Computed values

HSE06 gives Li on Ga's site next to a vacancy of O in beta-Ga2O3 in C2/m (charge +2, spin 1, on the Ga site with 4 O at a mean 1.84 Å and the O site with 3 Ga at a mean 1.91 Å, about Cs symmetry, nucleus: O with 3 Ga at 1.86 to 2.02 Å, 2.5 Å from the atom with the most spin, mean of 2 alike) a ¹⁷O hyperfine coupling (Axx + Ayy + Azz)/3 of -18.7 MHz, a ¹⁷O anisotropic hfi parameter (A∥ − a)/2 of -13.5 MHz, a ¹⁷O quadrupole coupling constant of 2.74 MHz, an electric field gradient asymmetry parameter of 0.13, an integrated spin magnetization in the atom's Voronoi volume of 0.154 electrons and an integrated s spin density inside the atomic PAW sphere of 0.005 electrons.
r2SCAN on r2SCAN+rVV10 geometries gives an F atom (bonded to Si of the surface; accepting an H bond from F) of reacted F2 (split into F (on Si) and HF (with H from the slab, with no bond to the surface)) on 4H-SiC(0001) with a full monolayer of hydrogen atop the surface silicon atoms (surface coverage 1.02 nm⁻²) (remark: other products may be lower) a Bader charge on F in the ground state of -0.86 e, a Bader charge of F with the core hole (hole charge included) of -0.05 e and an adsorbate Bader electron gain in the core-hole state (overstates charge transfer) of 0.17.